Relaxed structures from a DFT study of Au on W's site at the 1/2⟨111⟩ edge dislocation in W (Im-3m)

They can include metastable forms and reference structures, such as a clean host or a free molecule. Learned potentials proposed many of the starting structures, and made any amorphous part.

The defect in the dipole's cell (AuW608), relaxed in PBEsol with the first 428 atoms held:
609
Lattice="39.8148 0 0 0.4843 31.2347 -2.5757 0 0 7.7272" pbc="T T T"
W 0.711 15.689 -1.291
W 3.355 15.82 -1.294
W 16.659 15.759 -1.286
W 6.01 15.929 -1.294
W 14.012 15.882 -1.284
W 8.679 15.984 -1.291
W 11.351 15.967 -1.287
W 0.592 20.234 -1.29
W 3.272 20.339 -1.292
W 16.762 20.297 -1.286
W 5.967 20.417 -1.292
W 11.377 20.444 -1.288
W 14.076 20.389 -1.286
W 8.672 20.455 -1.29
W 0.388 24.712 -1.285
W 3.152 24.807 -1.289
W 16.925 24.777 -1.291
W 5.909 24.88 -1.291
W 8.663 24.918 -1.29
W 11.415 24.911 -1.289
W 14.168 24.861 -1.289
W 22.781 28.905 -1.29
W 19.92 29.047 -1.291
W 37.164 28.962 -1.287
W 40.011 29.091 -1.287
W 3.028 29.21 -1.289
W 17.08 29.177 -1.29
W 5.849 29.31 -1.29
W 14.257 29.289 -1.29
W 8.653 29.368 -1.291
W 11.45 29.361 -1.29
W 5.374 9.097 -0.057
W 7.901 9.272 -0.063
W 0.574 0.068 -0.001
W 17.627 0.074 -0.002
W 3.426 0.197 -0.001
W 14.772 0.211 -0.003
W 6.273 0.311 -0.003
W 11.928 0.324 0
W 9.102 0.365 -0.002
W 26.237 4.12 -0.001
W 29.012 4.095 0
W 31.789 4.123 0.001
W 23.455 4.192 0
W 34.573 4.195 0
W 20.657 4.295 0.002
W 37.372 4.295 -0.003
W 0.37 4.408 -0.006
W 17.84 4.415 0.005
W 3.21 4.536 -0.01
W 14.991 4.553 0.006
W 6.105 4.687 -0.01
W 12.079 4.715 -0.001
W 9.093 4.819 0
W 23.569 8.638 -0.002
W 26.292 8.576 -0.002
W 29.019 8.553 -0.001
W 31.748 8.574 0.001
W 34.474 8.634 0.002
W 20.855 8.729 0.001
W 37.193 8.722 -0.002
W 18.154 8.838 0.008
W 39.901 8.827 -0.008
W 2.76 8.949 -0.023
W 15.489 8.968 0.026
W 10.375 9.293 0.041
W 18.364 13.384 -0.001
W 39.701 13.363 0
W 2.523 13.502 -0.004
W 15.731 13.528 0.002
W 5.157 13.643 -0.005
W 7.801 13.742 -0.004
W 13.098 13.666 0.002
W 10.452 13.753 0
W 2.43 18.047 -0.005
W 5.097 18.148 -0.005
W 15.82 18.071 0.002
W 7.779 18.21 -0.003
W 10.468 18.217 0
W 13.151 18.166 0.002
W 2.308 22.552 -0.002
W 5.031 22.632 -0.004
W 15.933 22.578 -0.001
W 7.758 22.681 -0.003
W 10.486 22.687 -0.001
W 13.212 22.651 0
W 18.875 26.91 -0.005
W 39.164 26.873 0.003
W 2.158 26.983 0
W 16.072 27.02 -0.002
W 4.952 27.076 -0.002
W 7.733 27.134 -0.003
W 10.508 27.145 -0.002
W 13.285 27.104 -0.001
W 27.611 30.897 -0.001
W 30.434 30.887 0.001
W 24.773 30.992 0
W 33.269 30.965 0
W 21.919 31.124 0
W 36.119 31.087 -0.002
W 38.972 31.217 -0.001
W 12.895 9.13 0.063
W 7.845 6.914 1.249
W 25.276 1.925 1.288
W 28.078 1.872 1.288
W 30.875 1.887 1.288
W 22.458 2.027 1.288
W 33.685 1.962 1.288
W 36.509 2.071 1.286
W 19.623 2.152 1.289
W 39.346 2.193 1.285
W 2.385 2.325 1.284
W 16.77 2.29 1.288
W 13.895 2.44 1.286
W 5.261 2.468 1.286
W 8.141 2.579 1.282
W 11.014 2.568 1.288
W 28.098 6.325 1.287
W 30.85 6.332 1.288
W 22.591 6.436 1.289
W 25.346 6.362 1.287
W 33.605 6.383 1.288
W 19.829 6.534 1.292
W 36.365 6.465 1.286
W 17.058 6.646 1.3
W 39.13 6.564 1.281
W 2.091 6.674 1.271
W 4.908 6.789 1.259
W 14.248 6.765 1.31
W 11.331 6.902 1.325
W 36.219 10.936 1.29
W 20.054 11.022 1.287
W 38.894 11.047 1.287
W 17.401 11.149 1.293
W 1.731 11.175 1.279
W 4.355 11.326 1.27
W 14.775 11.3 1.302
W 6.958 11.479 1.267
W 9.565 11.543 1.288
W 12.173 11.461 1.306
W 1.592 15.734 1.284
W 17.539 15.714 1.289
W 14.896 15.844 1.292
W 4.239 15.86 1.281
W 12.24 15.945 1.29
W 6.899 15.955 1.283
W 9.57 15.986 1.287
W 1.483 20.271 1.284
W 17.653 20.261 1.288
W 4.169 20.369 1.283
W 6.868 20.435 1.285
W 12.278 20.431 1.289
W 14.973 20.361 1.29
W 9.574 20.457 1.287
W 1.309 24.746 1.289
W 17.845 24.745 1.283
W 4.072 24.835 1.286
W 15.086 24.836 1.286
W 6.828 24.898 1.285
W 9.58 24.921 1.286
W 12.332 24.899 1.287
W 35.253 28.87 1.289
W 20.871 29.001 1.285
W 38.115 29.006 1.289
W 1.141 29.131 1.288
W 18.025 29.135 1.285
W 3.97 29.246 1.286
W 6.786 29.336 1.285
W 12.383 29.343 1.285
W 15.196 29.255 1.286
W 9.586 29.374 1.285
W 3.644 8.994 2.544
W 6.228 9.16 2.504
W 8.746 9.3 2.54
W 18.579 0.028 2.575
W 1.525 0.112 2.575
W 4.377 0.238 2.574
W 15.724 0.166 2.573
W 7.218 0.338 2.571
W 12.874 0.291 2.574
W 10.042 0.362 2.574
W 27.163 4.106 2.575
W 29.937 4.099 2.576
W 32.716 4.143 2.576
W 24.384 4.164 2.575
W 35.505 4.226 2.575
W 21.591 4.258 2.577
W 38.308 4.331 2.572
W 1.313 4.449 2.568
W 18.781 4.373 2.579
W 15.946 4.505 2.583
W 4.167 4.583 2.566
W 7.089 4.737 2.574
W 13.058 4.661 2.581
W 10.076 4.81 2.566
W 24.476 8.614 2.573
W 27.2 8.563 2.574
W 29.928 8.555 2.576
W 32.656 8.59 2.577
W 21.758 8.696 2.575
W 35.381 8.661 2.577
W 19.052 8.8 2.581
W 38.098 8.755 2.572
W 0.982 8.865 2.564
W 16.375 8.921 2.593
W 13.754 9.07 2.625
W 11.222 9.255 2.642
W 19.244 13.339 2.574
W 37.936 13.276 2.577
W 0.766 13.408 2.574
W 16.608 13.479 2.577
W 3.401 13.55 2.571
W 13.976 13.623 2.578
W 6.037 13.683 2.571
W 11.336 13.732 2.577
W 8.685 13.758 2.573
W 0.66 17.966 2.572
W 16.705 18.033 2.577
W 3.317 18.084 2.57
W 14.043 18.138 2.578
W 5.99 18.174 2.571
W 8.675 18.219 2.573
W 11.364 18.205 2.576
W 0.498 22.487 2.577
W 16.838 22.548 2.574
W 3.215 22.581 2.572
W 14.12 22.63 2.576
W 5.939 22.653 2.572
W 8.667 22.688 2.573
W 11.395 22.68 2.575
W 19.814 26.871 2.57
W 40.102 26.911 2.577
W 3.09 27.016 2.574
W 17.005 26.986 2.572
W 5.88 27.1 2.573
W 8.658 27.144 2.573
W 11.433 27.137 2.574
W 14.212 27.08 2.574
W 28.553 30.881 2.576
W 31.377 30.904 2.578
W 25.72 30.953 2.575
W 34.218 31.004 2.575
W 22.871 31.078 2.576
W 37.07 31.13 2.574
W 20.015 31.216 2.575
W 3.022 6.712 3.841
W 5.87 6.835 3.829
W 5.223 11.382 3.842
W 7.826 11.514 3.846
W 26.212 1.9 3.864
W 29.01 1.869 3.864
W 31.81 1.906 3.864
W 23.399 1.989 3.863
W 34.625 1.996 3.863
W 20.57 2.109 3.864
W 37.454 2.111 3.861
W 0.48 2.236 3.86
W 17.724 2.243 3.864
W 3.342 2.372 3.86
W 14.856 2.39 3.862
W 6.223 2.512 3.862
W 11.973 2.532 3.86
W 9.099 2.584 3.859
W 26.263 6.345 3.862
W 29.015 6.322 3.863
W 31.768 6.345 3.864
W 23.51 6.408 3.863
W 34.524 6.407 3.863
W 20.75 6.499 3.866
W 37.286 6.497 3.86
W 0.238 6.599 3.854
W 17.984 6.607 3.872
W 15.193 6.724 3.884
W 8.96 6.919 3.85
W 12.319 6.864 3.899
W 20.943 10.983 3.861
W 37.113 10.971 3.865
W 18.283 11.105 3.866
W 39.78 11.088 3.86
W 2.609 11.222 3.852
W 15.648 11.246 3.874
W 13.041 11.413 3.883
W 10.437 11.53 3.874
W 39.646 15.643 3.862
W 18.419 15.668 3.863
W 2.473 15.778 3.858
W 15.778 15.802 3.867
W 5.124 15.897 3.857
W 13.127 15.916 3.867
W 7.788 15.974 3.86
W 10.46 15.981 3.864
W 2.377 20.306 3.859
W 15.868 20.331 3.865
W 5.068 20.395 3.859
W 7.77 20.447 3.861
W 13.178 20.412 3.865
W 10.476 20.453 3.863
W 18.767 24.71 3.857
W 39.28 24.678 3.868
W 2.231 24.778 3.863
W 16.005 24.808 3.861
W 4.99 24.859 3.861
W 7.746 24.911 3.861
W 10.498 24.919 3.862
W 13.25 24.882 3.862
W 36.209 28.917 3.865
W 21.824 28.954 3.861
W 39.063 29.049 3.864
W 18.971 29.092 3.86
W 2.086 29.171 3.863
W 16.137 29.217 3.861
W 4.91 29.28 3.861
W 13.319 29.319 3.861
W 7.72 29.356 3.861
W 10.518 29.371 3.861
W 16.676 0.12 5.149
W 5.325 0.277 5.149
W 13.822 0.253 5.149
W 8.161 0.356 5.148
W 36.438 4.259 5.149
W 39.246 4.369 5.146
W 2.259 4.491 5.142
W 5.133 4.634 5.141
W 11.078 4.768 5.137
W 25.384 8.593 5.149
W 39.001 8.79 5.146
W 1.873 8.905 5.135
W 4.513 9.043 5.108
W 7.064 9.223 5.073
W 20.125 13.295 5.148
W 1.645 13.455 5.149
W 4.278 13.598 5.146
W 6.918 13.717 5.147
W 1.544 18.008 5.147
W 4.206 18.118 5.146
W 6.884 18.195 5.147
W 17.742 22.515 5.148
W 4.122 22.608 5.147
W 6.848 22.669 5.148
W 20.755 26.829 5.144
W 17.939 26.949 5.147
W 6.806 27.119 5.148
W 9.583 27.148 5.149
W 15.141 27.052 5.149
W 39.438 0.025 5.15
W 2.475 0.155 5.151
W 10.984 0.347 5.151
W 25.311 4.14 5.151
W 28.088 4.098 5.151
W 30.863 4.108 5.152
W 22.524 4.224 5.152
W 33.644 4.167 5.151
W 19.72 4.334 5.154
W 16.896 4.459 5.158
W 14.028 4.606 5.156
W 8.095 4.783 5.159
W 28.11 8.556 5.15
W 30.838 8.562 5.152
W 33.565 8.611 5.153
W 22.663 8.666 5.15
W 36.287 8.69 5.151
W 19.952 8.763 5.154
W 17.263 8.878 5.163
W 14.616 9.017 5.187
W 12.057 9.2 5.225
W 9.556 9.3 5.156
W 38.819 13.319 5.152
W 17.486 13.431 5.151
W 14.854 13.577 5.154
W 12.218 13.703 5.154
W 9.568 13.762 5.15
W 17.589 17.992 5.153
W 14.932 18.106 5.154
W 9.572 18.221 5.15
W 12.259 18.189 5.153
W 1.403 22.52 5.151
W 15.027 22.606 5.151
W 9.577 22.69 5.15
W 12.304 22.668 5.151
W 38.225 26.834 5.155
W 1.223 26.947 5.152
W 4.022 27.047 5.15
W 12.358 27.123 5.15
W 26.667 30.92 5.15
W 29.493 30.878 5.151
W 32.322 30.931 5.152
W 23.822 31.034 5.152
W 35.168 31.045 5.15
W 20.968 31.17 5.151
W 38.021 31.173 5.15
W 27.145 1.883 6.44
W 29.943 1.875 6.44
W 32.746 1.932 6.439
W 24.338 1.955 6.439
W 35.567 2.032 6.438
W 21.515 2.067 6.44
W 18.675 2.197 6.44
W 38.399 2.151 6.436
W 1.431 2.28 6.436
W 15.814 2.339 6.439
W 4.301 2.42 6.437
W 12.933 2.49 6.436
W 7.182 2.55 6.436
W 10.057 2.582 6.439
W 27.181 6.332 6.438
W 29.933 6.325 6.439
W 24.428 6.383 6.439
W 32.686 6.362 6.44
W 35.444 6.435 6.438
W 21.671 6.467 6.441
W 38.208 6.53 6.435
W 1.163 6.636 6.426
W 18.907 6.569 6.446
W 3.961 6.749 6.413
W 6.849 6.882 6.393
W 21.835 10.947 6.436
W 38.005 11.008 6.439
W 0.849 11.131 6.433
W 19.167 11.063 6.44
W 16.523 11.196 6.447
W 3.483 11.273 6.424
W 6.089 11.435 6.417
W 8.694 11.537 6.429
W 16.128 6.685 6.456
W 13.293 6.811 6.466
W 10.273 6.922 6.451
W 13.906 11.357 6.457
W 11.304 11.501 6.455
W 27.316 19.749 -1.364
W 24.698 19.894 -1.31
W 35.121 19.965 -1.269
W 22.077 20.051 -1.303
W 37.753 20.11 -1.28
W 19.432 20.182 -1.291
W 28.27 24.34 -1.302
W 25.293 24.437 -1.32
W 34.63 24.494 -1.26
W 22.465 24.561 -1.309
W 37.432 24.607 -1.275
W 19.688 24.674 -1.297
W 28.535 28.663 -1.29
W 31.41 28.688 -1.286
W 25.657 28.759 -1.288
W 34.29 28.818 -1.287
W 29.926 19.711 -1.242
W 32.518 19.8 -1.247
W 31.721 24.347 -1.246
W 26.557 22.056 -0.086
W 29.024 13.018 -0.001
W 31.714 13.043 0.002
W 23.665 13.14 -0.004
W 26.336 13.054 -0.003
W 34.391 13.122 0.002
W 37.053 13.233 0.003
W 21.007 13.253 -0.004
W 26.383 17.547 -0.006
W 29.032 17.477 0
W 31.683 17.523 0.006
W 34.321 17.638 0.008
W 23.748 17.672 -0.01
W 21.114 17.816 -0.005
W 36.954 17.784 0.004
W 18.473 17.949 0
W 39.594 17.922 -0.002
W 29.066 21.952 -0.022
W 23.989 22.233 -0.045
W 36.727 22.337 0.019
W 21.338 22.367 -0.018
W 18.645 22.481 -0.005
W 39.412 22.452 0.005
W 27.495 26.496 0.009
W 30.482 26.454 -0.012
W 24.563 26.643 -0.007
W 33.45 26.599 0.008
W 21.697 26.786 -0.01
W 36.333 26.751 0.008
W 31.55 22.007 0.087
W 34.095 22.194 0.053
W 28.153 19.734 1.233
W 25.563 19.84 1.246
W 25.417 10.832 1.284
W 28.12 10.79 1.286
W 30.827 10.794 1.288
W 33.528 10.847 1.291
W 22.728 10.915 1.283
W 30.816 15.25 1.282
W 25.476 15.34 1.286
W 28.134 15.26 1.284
W 33.475 15.343 1.295
W 22.82 15.444 1.28
W 36.126 15.461 1.293
W 20.179 15.577 1.285
W 38.767 15.597 1.288
W 33.383 19.851 1.312
W 22.954 20.003 1.27
W 35.996 20.016 1.304
W 20.314 20.14 1.28
W 38.634 20.153 1.291
W 29.491 24.343 1.28
W 26.274 24.387 1.25
W 32.713 24.395 1.325
W 23.398 24.524 1.26
W 35.57 24.533 1.31
W 20.611 24.637 1.276
W 38.357 24.644 1.297
W 26.617 28.718 1.29
W 29.495 28.661 1.288
W 32.369 28.726 1.287
W 23.736 28.857 1.286
W 30.762 19.724 1.358
W 27.39 21.987 2.499
W 24.85 22.191 2.513
W 27.231 13.038 2.572
W 29.92 13.022 2.576
W 24.553 13.109 2.57
W 32.608 13.064 2.579
W 21.891 13.213 2.572
W 35.28 13.156 2.579
W 29.933 17.432 2.551
W 27.28 17.543 2.583
W 24.624 17.624 2.565
W 32.568 17.554 2.586
W 35.201 17.687 2.583
W 21.991 17.768 2.569
W 37.835 17.831 2.577
W 19.354 17.905 2.574
W 29.891 21.98 2.6
W 34.963 22.244 2.614
W 22.224 22.324 2.552
W 19.546 22.445 2.567
W 37.62 22.378 2.588
W 28.502 26.45 2.587
W 31.49 26.496 2.571
W 25.528 26.59 2.567
W 22.646 26.741 2.565
W 34.421 26.655 2.582
W 37.281 26.793 2.583
W 32.391 22.067 2.66
Au 29.04 19.642 3.849
W 26.376 19.804 3.823
W 23.812 19.952 3.84
W 27.253 24.348 3.82
W 24.343 24.482 3.834
W 21.537 24.599 3.848
W 26.317 10.814 3.86
W 29.021 10.785 3.863
W 31.727 10.808 3.865
W 23.623 10.883 3.859
W 34.427 10.872 3.867
W 29.028 15.247 3.862
W 26.357 15.299 3.855
W 31.701 15.281 3.87
W 23.702 15.405 3.856
W 34.36 15.378 3.87
W 21.059 15.532 3.859
W 37.006 15.506 3.867
W 31.704 19.766 3.905
W 34.266 19.912 3.89
W 21.194 20.097 3.854
W 36.875 20.065 3.874
W 18.543 20.222 3.862
W 39.52 20.194 3.864
W 30.716 24.323 3.881
W 33.679 24.448 3.894
W 36.503 24.569 3.881
W 27.577 28.681 3.863
W 30.452 28.665 3.867
W 24.695 28.808 3.863
W 33.33 28.77 3.864
W 28.128 13.027 5.149
W 25.443 13.078 5.147
W 22.777 13.175 5.147
W 30.787 17.52 5.144
W 25.5 17.584 5.14
W 22.869 17.721 5.143
W 20.232 17.861 5.149
W 28.221 21.987 5.104
W 25.712 22.124 5.078
W 23.111 22.279 5.118
W 20.442 22.407 5.14
W 29.494 26.425 5.149
W 26.503 26.539 5.145
W 23.6 26.694 5.142
W 30.818 13.03 5.153
W 33.5 13.092 5.156
W 36.168 13.193 5.155
W 28.132 17.446 5.177
W 33.446 17.591 5.162
W 36.078 17.736 5.158
W 38.712 17.877 5.152
W 30.71 21.944 5.209
W 33.237 22.148 5.225
W 35.843 22.291 5.178
W 38.513 22.416 5.16
W 32.477 26.546 5.157
W 35.379 26.704 5.159
W 27.217 10.798 6.438
W 29.923 10.788 6.439
W 32.629 10.824 6.441
W 24.519 10.856 6.435
W 35.324 10.903 6.442
W 27.241 15.262 6.443
W 29.921 15.254 6.442
W 32.583 15.318 6.44
W 24.586 15.367 6.432
W 35.243 15.417 6.447
W 21.938 15.487 6.433
W 19.299 15.622 6.438
W 37.887 15.551 6.442
